Computed values

compound, symmetry, case, functional, result
Rb₂BeSiO₄, F-43m, -, r2SCAN, self-trapping energy for holes 0.54 eV; self-trapped hole (STH) level above E_v 1.44 eV
α-GeS, -, (301) surface, r2SCAN, γ_surf 0.2 J/m²